DFT results

Task: estimate the HSE06 on r2SCAN+rVV10 geometries result for Zr-doped rocksalt ZnO with Zr on 2.08% of cation sites and charge-compensating cation vacancies on 2.08% (fully relaxed Zn46ZrO48 supercell, one special quasi-random structure) (remark: not checked against measurements).
Answer: ΔE_VBM with respect to the wurtzite phase (aligned at anion sites) -0.23 eV and conduction-band offset relative to the wurtzite phase, aligned at the anions 0.26 eV

Q: What does PBEsol on HSE06 geometries give for a Hf dopant on a Si site neighboring an O self-interstitial in α-quartz silica (charge +2, spin 1, about C1 symmetry, nucleus: O with 2 Si at 1.61 to 1.62 Å, 2.57 Å from the atom with the most spin)?
A: The ¹⁷O isotropic hyperfine coupling constant is -2.42 MHz, the ¹⁷O anisotropic hfi parameter (A∥ − a)/2 is -2.26 MHz, the eQV_zz/h at the ¹⁷O nucleus is -4.98 MHz and the net spin within the atom's Voronoi cell is 0.025 electrons.

Q: What does r2SCAN ΔSCF on HSE06 geometries give for an O atom (bonded to 1 Al at 1.78 Å and 2 Ga at 1.85 to 2.26 Å; 2.3 Å from the defect's centre; 0.2 Å into the amorphous Al2O3 from the interface) at a Ga dangling bond (backed by two As and one O) (charge -1; 0.2 Å into the GaAs from the interface) in a stack of Al2O3/Ga-terminated GaAs(001) (remark: atoms' shifts narrowly missed their lab check; one small model of the interface; includes a wider rearrangement of the stack)?
A: The core-level shift (CLS) of O 1s from its mean binding energy inside the pristine (defect-free) amorphous Al2O3 is -1.91 eV.

Q: What does r2SCAN meta-GGA give for an O atom (bonded to 2 In and 2 Ga; to 2 In and 1 Ga without the defect; 2.90 Å from the defect) at an O vacancy holding one H (charge -1; as H on metal; the missing O was bonded to 1 In, 1 Ga and 2 Zn; nearest metals Ga at 1.7 Å, Zn at 1.9 Å, Zn at 1.9 Å, In at 2.6 Å and Ga at 3.2 Å) in amorphous multicomponent oxide with In, Ga and Zn cations in a mole ratio of 4:2:3 (remark: not checked against measurements; a learned potential made the glass; metals trap two of the electrons, and in HSE06 such forms are almost never as stable as charge +1; without the cell's charged background, about 0.2 eV higher per unit of positive charge; with the core hole its sign may differ)?
A: The ΔEB(O 1s, initial state) with respect to the pristine-film O average is -0.32 eV and the O 1s binding energy shift in the initial-state approximation, relative to the same atom without the defect is -0.03 eV.

Task: estimate the DD-RSH-CAM result for a Ge dopant on a Pb site in rock salt lead selenide (Fm-3m).
Answer: dNN(Ge–Se) at q = 0 2.62 Å and displacement of Ge from the lattice site in charge state 0 0.31 Å

Task: estimate the HSE06 ΔSCF on r2SCAN+rVV10 geometries result for a surface Hf atom (bonded to 4 O and 2 F, and to O of the adsorbate; 1.0 Å below the adsorbate-free surface's top heavy atom) beside intact adsorbed H2O on fluorinated m-HfO2(001) with 7.6 bridging F/nm² (at a coverage of 0.95/nm²) (remark: its lab check passed, but had no case like this; one of several forms of this termination; the surface is metastable, as it has a lower form; less sure for a transition metal in a compound).
Answer: XPS chemical shift of Hf 4f7/2 from the substrate component 0.20 eV

Q: What does HSE06 on r2SCAN geometries give for an In atom (neighbours O at 2.14, 2.15, 2.16, 2.20, 2.45 and 2.51 Å; nearest metal In at 3.17 Å; 2.19 Å from the defect) at an O vacancy (charge +2; the missing O was bonded to 2 In, 1 Ga and 1 Zn; nearest metals Ga at 2.0 Å, In at 2.1 Å, Zn at 2.2 Å, In at 2.2 Å and In at 3.4 Å) in amorphous In-Ga-Zn oxide (In:Ga:Zn = 3:2:1) (remark: such values missed their lab check, which had only other elements; a learned potential made the glass)?
A: The C_Q (e²qQ/h) of ¹¹⁵In is -193 MHz and the asymmetry parameter η of the electric field gradient tensor is 0.86.

Q: What does r2SCAN meta-GGA give for Mn substituting for Co at the Σ3 (112)[1-10] symmetric tilt boundary in fluorite CoSi2 (one segregated atom for every 1.04 nm² of boundary) (remark: not checked against measurements)?
A: The minimum segregation energy over all sites, relative to a substitutional site in bulk CoSi2 (negative if bound) is -0.72 eV.

Q: What does PBEsol on r2SCAN geometries give for lanthanum in place of an tungsten atom in amorphous W2C (averaged over sites) (remark: not checked against measurements; a learned potential made the glass; some hops differ from the host atom's; only 2 sites gave a value; sites were chosen for an easy hop of the host's atom)?
A: The impurity–vacancy binding energy with a neighboring V_W (positive values mean attraction) is 1.49 eV.

Q: What does rev-vdW-DF2//r2SCAN+rVV10 give for the ligand transfer F* + Hacac → acac* + HF, which hands acac to a top Ga atom (originally bonded to 6 F) on GaF3(01-12) at its sixfold site (2.01 nm² cell) (remark: not checked against measurements)?
A: The reactant adsorption energy before reaction (negative means binding) is -1.90 eV and the reaction energy from the separated reactants to the separated products is -1.01 eV.

Task: estimate the r2SCAN+rVV10 result for a free-standing (0001) film of 6 cation layers cut from wurtzite (P63mc) ZnO (2×2 cell, with 4 × (NH2⁻ added on the positive face and H⁺ added on the negative face) per 36 Å² cell) (remark: not checked against measurements).
Answer: polar displacement at the film center normalized to the bulk value (along the bulk polar direction) 103 %, magnitude of the cation off-centring relative to the anions, parallel to the surface, at the centre of the film 0.002 Å and polar displacement Δz (cation minus anion) in the central layers of the slab, toward the positive surface 0.645 Å

Task: estimate the r2SCAN meta-GGA result for Os diffusion via vacancies in nickel monosilicide (NiSi) (Pnma) (replacing nickel, paired with a nickel vacancy, b the shortest and c the longest axis) (remark: this method missed its lab check).
Answer: activation energy for diffusion with a frozen-in vacancy concentration 3.03 eV